PBE predicts that a sheet of PtMoTe4 has a mean distance to the nearest neighbour of 2.690 Å, a height between the outermost atoms of 3.880 Å, a lattice constant a of 3.769 Å, a lattice constant b of 6.293 Å and a mean distance from the Pt site to its 8 nearest neighbours of 2.846 Å.
HSE06 predicts that MgCdHgSe3 in No. 156 has a calculated band gap of 1.15 eV.
PBE gives tetragonal WSi2 in I4/mmm (+2% biaxial strain in the (001) plane) a lattice constant a of 3.293 Å, a lattice constant c of 7.817 Å, a density of 9.405 g/cm³, a mean distance to the nearest neighbour of 2.593 Å, a shortest distance from W to its first shell of neighbours of 2.618 Å and a longest distance from W to its first shell of neighbours of 2.662 Å. Experiment gives unstrained WSi2 (MoSi2 type (C11b), I4/mmm) a density of 9.75 g/cm³ (X-ray density). Experiment gives unstrained WSi2 (MoSi2 type, I4/mmm) a = 3.212, c = 7.835 Å.
MACE-MPA-0 (machine-learned potential) predicts that KTi2CP in No. 99 has a shear modulus (Hill average) of 18.23 GPa, a Young's modulus (Hill average) of 48.61 GPa, an elastic constant C11 of 87.19 GPa, an elastic constant C12 of 66.57 GPa, an elastic constant C13 of 22.54 GPa and an elastic constant C33 of 63.80 GPa.
r²SCAN gives Ta3Ti2C5 in No. 12 (+0.75% [010] uniaxial strain) a lattice constant a of 9.859 Å, a lattice constant b of 4.456 Å, a lattice constant c of 6.972 Å, a density of 10.71 g/cm³, a mean distance to the nearest neighbour of 2.183 Å and a shortest distance from Ta to its first shell of neighbours of 2.188 Å.
HSE06@PBE predicts that a sheet of In3GaSe4 (+2% in-plane biaxial strain) has an electron affinity of 4.21 eV.
PBE predicts that MgPb4SSe4 in No. 107 (+0.8% (110) biaxial strain) has a lattice constant a of 4.326 Å, a lattice constant c of 30.43 Å, a density of 7.006 g/cm³, a mean distance to the nearest neighbour of 2.858 Å, a shortest distance from Pb to its first shell of neighbours of 2.872 Å and a longest distance from Pb to its first shell of neighbours of 3.503 Å.
optB88-vdW predicts that YIn2N3 in No. 164 has a mean electron mass of 0.14 electron masses.
SevenNet-0 (machine-learned potential) gives MnSiN2 in No. 33 (+3.6% biaxial strain parallel to (001), zero out-of-plane strain) an energy relative to the unstrained cell of 35.47 meV/atom and a mean in-plane stress, positive in tension of 13.21 GPa.
PBE gives CaBaSn2O6 in P4/mmm a mean electron mass of 0.17 electron masses.
PBE predicts that TiN in P63/mmc (remark: doubtful) has a mean Fermi velocity of 3.583 10⁵ m/s.
PBEsol gives PbSi4C5 in No. 156 (remark: doubtful: it includes the strain energy of another functional's geometry) an energy of formation of 0.25 eV per atom.